Computed values

Pca2_1 Hf<sub>0.5</sub>Zr<sub>0.5</sub>O<sub>2</sub>:(Gd,Ga) with 6.25% Gd and 6.25% Ga on the cation sublattice and 3.12% charge-compensating V_O on the O sublattice, relaxed lattice parameters and positions (zero stress), one Hf<sub>14</sub>Zr<sub>14</sub>Gd<sub>2</sub>Ga<sub>2</sub>O<sub>62</sub> SQS, no configurational averaging
functional: r2SCAN+rVV10
mean static k value at fixed strain: 24.9
ε<sub>11</sub>^S (static, a = long axis): 19.9
static relative permittivity ε<sub>r</sub> along the b axis at constant strain: 24.7
low-frequency dielectric constant along [001], the polar axis, at constant strain: 30.0

rutile phase of TiO<sub>2</sub>, (111) film at -2% biaxial strain, space group Cm, the ideal rutile cell's axes a ≤ b, single domain at 0 K and fixed strain
functional: DFT (PBEsol)
remark: the same calculation in r2SCAN+rVV10 missed its lab check; functionals disagree on whether it's polar; the cell is polar, so this may be a frozen ferroelectric's response; its symmetry isn't settled; undoped rutile TiO2 comes out much too soft
mean static dielectric constant ε<sub>0</sub>: 333
out-of-plane static dielectric constant: 650
static κ along the a axis: 289
static dielectric tensor component ε<sub>bb</sub>: 289
static permittivity ε<sub>c</sub>: 423

Ti-doped polar orthorhombic ZrO<sub>2</sub> (Pca2₁) with Ti on 6.25% of cation sites, film orientation (001), -1% biaxial strain, Zr<sub>30</sub>Ti<sub>2</sub>O<sub>64</sub> simulation cell, one quasi-random structure
functional: r2SCAN meta-GGA
remark: not checked against measurements
mean static k value at fixed strain: 27.6
through-thickness static dielectric constant at fixed strain: 30.7
orientationally averaged ε<sub>∞</sub>: 5.15
ε<sub>11</sub>^S (static, a = long axis): 22.9
static relative permittivity ε<sub>r</sub> along the b axis at constant strain: 29.3
low-frequency dielectric constant along [001], the polar axis, at constant strain: 30.7

Pb-doped m-HfO<sub>2</sub> (P21/c), 9.38 cat% Pb, with 4.69% compensating O vacancies, relaxed lattice parameters and positions (zero stress), one Hf<sub>29</sub>Pb<sub>3</sub>O<sub>61</sub> SQS, no configurational averaging
functional: r2SCAN+rVV10
mean static k value at fixed strain: 19.4
smallest principal component of the clamped static dielectric tensor: 16.7
median principal value of the static relative permittivity tensor, constant strain: 20.5
highest principal static relative permittivity at constant strain: 20.9